## Cu₂InBTe₂Se₂ in P1
r²SCAN+SOC results
remark: doubtful: it includes the strain energy of another functional's geometry
energy of mixing from Cu2InBSe4 and Cu2InBTe4 in the I-4 structure: 14.88 meV/atom